DFT results

Calculations on Cd2Al3O6 (space group I-43m) with r2SCAN with independent particles and HSE06's gap, at 589 nm yield a birefringence at 589 nm, if that lies below the direct gap of 0.000 and a refractive index at 589 nm, if that lies below the direct gap of 1.93.